oxidation of the Ge–H bond in the germanium cluster model GeH(GeH3)2-H by HO2⁻ in water, oxidation by a one-step mechanism, 1 mol dm⁻³ etchant, 3 explicit water molecules added
functional: ωB97M-V/SMD//B3LYP-D4
remark: this method missed its lab check; the change with temperature is unreliable; B3LYP-D4 and ωB97M-V disagree, so the saddle may be misplaced; probably too high, as this functional overestimates saddles with a long O-O bond; ωB97M-V's barriers for Ge and SiGe are far above those from measured etch rates
Gibbs free energy barrier at 80 °C (largest rise from the reactants or any preceding minimum): 142.6 kJ/mol
common logarithm of the transition-state theory (TST) rate per bond per second in 1 molar etchant at 80 °C: -8.2

Si–O bond scission by the HF2⁻ ion in water for the SiH2(OH)–OSiH3 cluster model of hydrogen silsesquioxane (HSQ), associative attack at 1 molar etchant, with 3 more water molecules included explicitly
functional: ωB97M-V/SMD//B3LYP-D4
remark: this method missed its lab check; the change with temperature is unreliable
Gibbs free energy barrier at 80 °C (largest rise from the reactants or any preceding minimum): 51.3 kJ/mol
common logarithm of the transition-state theory (TST) rate per bond per second in 1 molar etchant at 80 °C: 5.3

aqueous cleavage of the Si-O bond of Si(OCH3)2(CH=CH2)-OCH3 by OH⁻, associative attack at 1 molar etchant, with 3 more water molecules included explicitly
functional: ωB97M-V/SMD//B3LYP-D4
remark: this method missed its lab check; the change with temperature is unreliable
Gibbs free energy barrier at 80 °C (largest rise from the reactants or any preceding minimum): 80.4 kJ/mol
common logarithm of the transition-state theory (TST) rate per bond per second in 1 molar etchant at 80 °C: 1.0

OH⁻ attack on a Ga(OH)F(H2O)-OGa(OH)2(H2O) cluster representing Ga2O3 with Ga–O bond rupture in aqueous medium, 3 extra explicit H2O, [etchant] = 1 M, hydrolysis pathway
functional: ωB97M-V/SMD//B3LYP-D4
remark: this method missed its lab check; the change with temperature is unreliable; the metal has fewer neighbors than in many solids, so may react far more easily than its film; the metal may hold too few waters; ωB97M-V's barriers on metals are below measured ones; forms with a further bridge, which can be much lower, were left out
Gibbs free energy barrier at 80 °C (largest rise from the reactants or any preceding minimum): 23.6 kJ/mol
common logarithm of the transition-state theory (TST) rate per bond per second in 1 molar etchant at 80 °C: 9.4